DFT results

Calculations on the band of the symmetric In-C stretch of CH3 bonded to In (one mode per cell) at the reacting site after the step Hf-O-H* + InMe3 → Hf-O-InMe2* + CH4 (earlier: HfCl4 binds at O-H and loses Cl as HCl, then H2O replaces the grafted group's Cl with OH, releasing HCl (three times)) on (101) surface of α-cristobalite SiO2 with 4.9 Q³ silanols/nm² (1.6 nm² cell) with PBEsol (remark: such values missed their lab check in r2SCAN+rVV10; noisy force constants; the product may have lower forms) yield a harmonic normal-mode frequency of 478 cm-1.
Calculations on the (Sr_La + H_i) complex in A-type La2O3 (charge 0, C1 symmetry, local vibrational mode: the highest of 3, mainly a stretch of O-H) with PBEsol at r2SCAN's lattice (remark: rough, as the stretch pulls hard on its neighbours) yield a mode frequency (harmonic) of 3260 cm-1.
Calculations on the band of the antisymmetric C-H stretch of CH2 bonded to Al and C (mixed with the antisymmetric C-H stretch of CH3 bonded to C; one mode per cell) at the reacting site after the step O-H* + AlEt3 → O-AlEt2* + C2H6 on hydroxylated monoclinic HfO2(-111), with 2.3 terminal OH and 2.3 bridging OH per nm² (1.3 nm² cell) with rev-vdW-DF2 (remark: such values missed their lab check in r2SCAN+rVV10; the product may have lower forms) yield a harmonic normal-mode frequency of 2931 cm-1.
With PBEsol at r2SCAN's lattice, we obtain for the (Te_As + H_i) complex in cubic GaAs (charge 0, C3v symmetry, local vibrational mode: the 2nd highest of 2, a bend or wag of H across its bond to Ga, 2-fold degenerate) a harmonic frequency calculated in the 64-atom host supercell with one k-point of 719 cm-1.
Calculations on the band of the rock of CH3 bonded to C (the highest in wavenumber of 4 such; one mode per cell) at the reacting site after the step AlMe2(OiPr) → AlMe(OiPr)* + Me* on bare Ru(0001) (1.0 nm² cell) with r2SCAN+rVV10 (remark: such values missed their lab check in r2SCAN+rVV10; the product may have lower forms) yield a harmonic normal-mode frequency of 1173 cm-1.
With PBEsol, we obtain for the band of the Mo-Cl stretch of Cl bonded to Mo (mixed with the skeletal bend at Mo bonded to Cl and three O; one mode per cell) at the reacting site before the step O-H* + O-MoO2Cl* → (O)2MoO2* + HCl (earlier: MoO2Cl2 binds at O-H and loses Cl as HCl) on Si(100)-(2×1) surface made up of H–Si–Si–OH dimers with all OH groups on one side of the row (1.2 nm² cell) (remark: another conformer than in r2SCAN+rVV10) a harmonic normal-mode frequency of 441 cm-1.
With rev-vdW-DF2, we obtain for the band of the skeletal bend at N bonded to Al and two C (mixed with the motion of the slab's own bonds; Al-N stretch of N bonded to Al and two C; one mode per cell) at the reacting site after the step Hf(NMe2)4 → Hf(NMe2)3* + NMe2* on bare Al(111) (1.1 nm² cell) (remark: such values missed their lab check in r2SCAN+rVV10; the product may have lower forms) a harmonic normal-mode frequency of 357 cm-1.
Calculations on the (C_O + La_Hf) complex in ordered Hf0.5Zr0.5O2 [No. 7] (polar orthorhombic phase, Hf and Zr in alternate (001) planes, charge +1, at a 4-fold site of O, C1 symmetry, local vibrational mode: the only one) with r2SCAN (remark: its lab check passed, but had no case like this) yield a mode frequency (harmonic) of 882 cm-1 and an ω_harm (¹²C → ¹³C at the defect's C) of 859 cm-1.